Crystal	Case	Theory	Remark	Result
one additional He atom incorporated in an amorphous Ta$_{36}$Si$_{14}$N$_{50}$ matrix	in one cell, at the most stable site, with nearby atoms N 2.48, N 2.52, N 2.54, N 2.55, N 2.57, N 2.59, Si 2.66, Ta 2.68, Ta 2.77, N 2.80, Ta 2.93, Ta 3.16, Ta 3.18, Ta 3.22 Å away	r2SCAN	a learned potential made the glass	atoms-in-molecules (AIM) net charge on the He atom -0.06 e; approximate V̄_He per atom 1.4 Å3; maximum host-atom displacement d$_{max}$ (found for nitrogen) 0.04 angstrom
amorphous La2Si2O7	one He atom, at one cell's lowest site, centred 2.55 Å from the nearest atom of the undisturbed glass, closest contact He to O 2.59 Å, at rest	r2SCAN+rVV10	a learned potential made the glass	Bader topological charge of He -0.02 e; maximum displacement magnitude among the glass matrix atoms 0.05 angstrom; host strain energy 0.01 eV